{"formula": "monoclinic Cs₂LiNiF₆", "sg": "#12", "xc": "r2SCAN+U", "mean Bader basin volume (Cs) [Å³]": 33.8, "mean Bader basin volume (Li) [Å³]": 2.8, "mean Bader basin volume (Ni) [Å³]": 7.0, "mean Bader basin volume (F) [Å³]": 14.8}
{"formula": "monoclinic Mo₂Cr₄Zn₃C₃", "sg": "#15", "xc": "r2SCAN", "mean Bader basin volume (Mo) [Å³]": 14.9, "mean Bader basin volume (Cr) [Å³]": 9.7, "mean Bader basin volume (Zn) [Å³]": 14.9, "mean Bader basin volume (C) [Å³]": 9.4}
{"formula": "rhombohedral LaPdPtIn", "sg": "#160", "xc": "r2SCAN", "mean Bader basin volume (La) [Å³]": 21.6, "mean Bader basin volume (Pd) [Å³]": 22.4, "mean Bader basin volume (Pt) [Å³]": 25.9, "mean Bader basin volume (In) [Å³]": 19.5}
{"formula": "HfZrNi2Sn2", "sg": "Pm", "xc": "r2SCAN", "mean Bader basin volume (Hf) [Å³]": 15.1, "mean Bader basin volume (Zr) [Å³]": 15.0, "mean Bader basin volume (Ni) [Å³]": 17.3, "mean Bader basin volume (Sn) [Å³]": 24.3}
{"formula": "orthorhombic BaCeO₃", "sg": "#74", "xc": "r2SCAN", "mean Bader basin volume (Ba) [Å³]": 24.4, "mean Bader basin volume (Ce) [Å³]": 15.4, "mean Bader basin volume (O) [Å³]": 15.3}
{"formula": "orthorhombic Dy₂ReC₂", "sg": "#62", "xc": "r2SCAN", "mean Bader basin volume (Dy) [Å³]": 15.9, "mean Bader basin volume (Re) [Å³]": 22.0, "mean Bader basin volume (C) [Å³]": 14.2}
{"formula": "tetragonal LaCuIn₆", "sg": "#123", "xc": "r2SCAN", "mean Bader basin volume (La) [Å³]": 27.4, "mean Bader basin volume (Cu) [Å³]": 17.4, "mean Bader basin volume (In) [Å³]": 26.0}
{"formula": "Pd3CuZn4", "sg": "P4/mmm", "xc": "r2SCAN", "mean Bader basin volume (Pd) [Å³]": 16.7, "mean Bader basin volume (Cu) [Å³]": 12.8, "mean Bader basin volume (Zn) [Å³]": 11.4}